Formula & Space group & System & Functional & Result \\
\hline
NbGeO₄ & Cmmm & -2% (001) biaxial strain & r2SCAN & longest Nb–neighbour distance in the first coordination sphere 2.050 Å; out-of-plane strain ε⊥ for the (001) orientation 1.743 % \\
HfNbSe₂Te₂ & C2/m & +1% (100) biaxial strain & r2SCAN+rVV10 & longest Nb–neighbour distance in the first coordination sphere 2.815 Å; out-of-plane strain ε⊥ for the (100) orientation -0.653 % \\
Nb₂Pd₄InGa & Pmmm & - & r2SCAN & longest Nb–neighbour distance in the first coordination sphere 2.927 Å \\
Nb3Ru & Cmcm & +2% biaxial strain in the (001) plane & r2SCAN & longest Nb–neighbour distance in the first coordination sphere 2.853 Å; out-of-plane strain ε⊥ for the (001) orientation -2.028 % \\
TaNbO₅ & Pm & at a pressure of 5 GPa & r2SCAN & longest Nb–neighbour distance in the first coordination sphere 2.232 Å; volume change -2.220 % \\
Ta₈Nb₂Pd & C2/m & uniaxial strain ε = -0.8% along [010] & r2SCAN & longest Nb–neighbour distance in the first coordination sphere 2.847 Å; avg. transverse strain εT 0.290 % \\
ScNb₂O₆ & P2₁ & uniaxial strain ε = +1% along [100] & r2SCAN & longest Nb–neighbour distance in the first coordination sphere 2.083 Å; avg. transverse strain εT -0.377 % \\
TaNb₂VO₁₀ & Cm & at a pressure of 8 GPa & r2SCAN & longest Nb–neighbour distance in the first coordination sphere 2.108 Å; volume change -9.592 % \\
Ta₃NbO₆ & P1̄ & uniaxial strain ε = +2.4% along [100] & r2SCAN & longest Nb–neighbour distance in the first coordination sphere 2.289 Å; avg. transverse strain εT -0.555 % \\
TaNbMo2 & Pmmm & -2% biaxial strain in the (010) plane & r2SCAN & longest Nb–neighbour distance in the first coordination sphere 2.775 Å; out-of-plane strain ε⊥ for the (010) orientation 2.180 % \\
PdNb₂Se₆ & C2/m & -0.75% (100) biaxial strain & r2SCAN+D3(BJ) & longest Nb–neighbour distance in the first coordination sphere 2.641 Å; out-of-plane strain ε⊥ for the (100) orientation 0.691 % \\
Nb₃VO₁₀ & P1 & -1.6% (001) biaxial strain & r2SCAN & longest Nb–neighbour distance in the first coordination sphere 2.276 Å; out-of-plane strain ε⊥ for the (001) orientation 0.975 % \\
NbMoTi2O8 & C222 & - & r2SCAN & longest Nb–neighbour distance in the first coordination sphere 2.048 Å \\
NbRh5 & Cmmm & - & r2SCAN & longest Nb–neighbour distance in the first coordination sphere 2.736 Å \\
Nb6Cr2Sn & Imm2 & -3% biaxial strain in the (001) plane & r2SCAN & longest Nb–neighbour distance in the first coordination sphere 3.759 Å; out-of-plane strain ε⊥ for the (001) orientation 3.329 % \\
NbNiSi₃ & Cmmm & uniaxial strain ε = -0.8% along [001] & r2SCAN & longest Nb–neighbour distance in the first coordination sphere 3.364 Å; avg. transverse strain εT 0.199 % \\